First-principles data

[DFT-PBEsol] CuNiV2O7 (space group Cc) (remark: doubtful: two programs disagree under PBEsol): mixing enthalpy with respect to C2/c Cu2V2O7 and C2/c Ni2V2O7 = -0.511 meV/atom
[DFT-r2SCAN] K4CuAgSbBi (space group Cm): mean Cu–neighbor distance (3 nearest neighbors) = 2.701 Å, mean Ag–neighbor distance (3 nearest neighbors) = 2.820 Å
[vdW-DF-cx] K3TaSeTe3 (space group R3m), neutral point defect Te_Ta, relative to the pure elements, supercell of 32 atoms (remark: doubtful: it includes the strain energy of another functional's geometry): formation energy E_f = 2.01 eV
[r2SCAN+rVV10] CaPtGe (space group Imm2), (100) surface, 4.3-Å-thick slab: mean density of states in a window of roughly ±0.2 eV centred on E_F = 0.324 states/eV per atom
[optB86b-vdW] CdHgSeTe (space group P3m1), point defect Sb_Se (site 1 of 3), 1 out of 9: calculated E_LUMO − E_HOMO = 0.000 eV
[DFT (LDA)] LaRhPdGa2 (space group P4/nmm): mean density of states in a window of roughly ±0.2 eV centred on E_F = 0.551 states/eV per atom
[BLYP+D3] RbTlS (space group P3m1), (11-20) surface, 6.4-Å-thick slab: electron affinity = 1.72 eV
[DFT-r2SCAN] Ir4CuGa3 (space group I4/mmm), neutral point defect Ga_Cu, 32-site supercell: average outward displacement of the defect's nearest neighbors = -0.011 Å, maximum host-atom displacement = 0.054 Å